Calculated properties

| Compound | Space group | Functional | Calculated band gap [eV] |
|---|---|---|---|
| Rb4RaPu3O12 | Cm | r²SCAN+rVV10 | 0.8 |